Calculated properties

When CuCd2GaSe4 (I-42m, no. 121) is calculated with r²SCAN, the lattice thermal conductivity in its best direction at 300 K by the Boltzmann equation in r2SCAN is 3.81 W/(m K). We ran r²SCAN on MgZn3O4 (Cm) and found that its lattice thermal conductivity in its best direction at 300 K by the Boltzmann equation in r2SCAN is 31.94 W/(m K). When stannite CuZn2GaS4 is calculated with r²SCAN, the lattice thermal conductivity in its best direction at 300 K by the Boltzmann equation in r2SCAN is 16.87 W/(m K) and the rise in the lattice thermal conductivity in r2SCAN at 300 K with one isotope of each element is 1.52 %. We ran r2SCAN+rVV10 on Ba2TeBr2 (P-3m1, no. 164) and found that its lattice thermal conductivity in its best direction at 300 K by the Boltzmann equation in r2SCAN is 1.85 W/(m K). We ran r²SCAN on BaLaGaO4 (P2_12_12_1, no. 19) and found that its lattice thermal conductivity in its best direction at 300 K by the Boltzmann equation in r2SCAN is 2.09 W/(m K). When Ga4SnSe7 (Pc, no. 7) is calculated with r2SCAN+rVV10, the lattice thermal conductivity in its best direction at 300 K by the Boltzmann equation in r2SCAN is 0.89 W/(m K). When Be5Te3Se2 (I-4m2) is calculated with r²SCAN, the lattice thermal conductivity in its best direction at 300 K by the Boltzmann equation in r2SCAN is 41.85 W/(m K) and the rise in the lattice thermal conductivity in r2SCAN at 300 K with one isotope of each element is 36.1 %. We ran r²SCAN on Cd5TeS4 (I-4m2, no. 119) and found that its lattice thermal conductivity in its best direction at 300 K by the Boltzmann equation in r2SCAN is 5.06 W/(m K), its mean lattice thermal conductivity with one isotope of each element at 300 K by the Boltzmann equation in r2SCAN is 4.50 W/(m K), its share of the heat-carrying phonons' scattering that is by four-phonon collisions at 300 K by the Boltzmann equation in r2SCAN is 26.8 %, its free path beyond which half of the heat is carried at 300 K by the Boltzmann equation in r2SCAN is 50.2 nm, its lattice thermal conductivity along a at 300 K by the Boltzmann equation in r2SCAN is 5.06 W/(m K) and its lattice thermal conductivity along b at 300 K by the Boltzmann equation in r2SCAN is 5.06 W/(m K). We ran r2SCAN+rVV10 on PbGe3Se4 (Pm, no. 6) and found that its lattice thermal conductivity in its best direction at 300 K by the Boltzmann equation in r2SCAN is 2.75 W/(m K). When Sr2In2SnS7 (P2_1/m, no. 11) is calculated with r2SCAN+rVV10, the lattice thermal conductivity in its best direction at 300 K by the Boltzmann equation in r2SCAN is 3.34 W/(m K). When ScGaO3 (P6_3cm, no. 185) is calculated with r²SCAN, the lattice thermal conductivity in its best direction at 300 K by the Boltzmann equation in r2SCAN is 13.39 W/(m K). When Cs2SnSe3 (C2/m, no. 12) is calculated with r2SCAN+rVV10, the lattice thermal conductivity in its best direction at 300 K by the Boltzmann equation in r2SCAN is 0.47 W/(m K). We ran r2SCAN+rVV10 on Ag2CdSnTe4 (I-4, no. 82) (temperature: 300) and found that its lattice thermal conductivity in its best direction at 300 K by the Boltzmann equation in r2SCAN is 1.11 W/(m K), its mean lattice thermal conductivity with one isotope of each element at 300 K by the Boltzmann equation in r2SCAN is 1.09 W/(m K), its share of the heat-carrying phonons' scattering that is by four-phonon collisions at 300 K by the Boltzmann equation in r2SCAN is 33.0 %, its free path beyond which half of the heat is carried at 300 K by the Boltzmann equation in r2SCAN is 54.8 nm, its lattice thermal conductivity along a at 300 K by the Boltzmann equation in r2SCAN is 1.07 W/(m K) and its lattice thermal conductivity along b at 300 K by the Boltzmann equation in r2SCAN is 1.07 W/(m K). We ran r²SCAN on SrAl4O7 (C2/c, no. 15) and found that its lattice thermal conductivity in its best direction at 300 K by the Boltzmann equation in r2SCAN is 11.03 W/(m K). We ran r²SCAN on Ag2ZnSiTe3S (Cm, no. 8) and found that its lattice thermal conductivity in its best direction at 300 K by the Boltzmann equation in r2SCAN is 0.97 W/(m K). We ran r²SCAN on AgZnGaTe3 (Cm, no. 8) and found that its lattice thermal conductivity in its best direction at 300 K by the Boltzmann equation in r2SCAN is 3.56 W/(m K). We ran r²SCAN on wolframite InTaO4 (P2/c, no. 13) and found that its lattice thermal conductivity in its best direction at 300 K by the Boltzmann equation in r2SCAN is 16.01 W/(m K). When hexagonal YGaO3 (P6_3cm, no. 185) is calculated with r²SCAN, the lattice thermal conductivity in its best direction at 300 K by the Boltzmann equation in r2SCAN is 14.66 W/(m K). We ran r2SCAN+rVV10 on chalcopyrite CdGeP2 and found that its lattice thermal conductivity in its best direction at 300 K by the Boltzmann equation in r2SCAN is 14.25 W/(m K). When CuMg2AlTe4 (I-42m, no. 121) is calculated with r²SCAN, the lattice thermal conductivity in its best direction at 300 K by the Boltzmann equation in r2SCAN is 7.26 W/(m K). We ran r²SCAN on CsNdHgSe3 (Cmcm, no. 63) and found that its lattice thermal conductivity in its best direction at 300 K by the Boltzmann equation in r2SCAN is 1.07 W/(m K). When Ca2Ga2SeS4 (P-3m1, no. 164) is calculated with r2SCAN+rVV10, the lattice thermal conductivity in its best direction at 300 K by the Boltzmann equation in r2SCAN is 10.65 W/(m K). We ran r²SCAN on CdIn2GeN4 (Pmn2_1, no. 31) (temperature: 300) and found that its lattice thermal conductivity in its best direction at 300 K by the Boltzmann equation in r2SCAN is 31.96 W/(m K), its mean lattice thermal conductivity with one isotope of each element at 300 K by the Boltzmann equation in r2SCAN is 31.51 W/(m K), its share of the heat-carrying phonons' scattering that is by four-phonon collisions at 300 K by the Boltzmann equation in r2SCAN is 4.9 %, its free path beyond which half of the heat is carried at 300 K by the Boltzmann equation in r2SCAN is 288.6 nm, its lattice thermal conductivity along a at 300 K by the Boltzmann equation in r2SCAN is 31.02 W/(m K) and its lattice thermal conductivity along b at 300 K by the Boltzmann equation in r2SCAN is 27.93 W/(m K). We ran r²SCAN on Ag2InGaS4 (I-4) and found that its lattice thermal conductivity in its best direction at 300 K by the Boltzmann equation in r2SCAN is 0.86 W/(m K).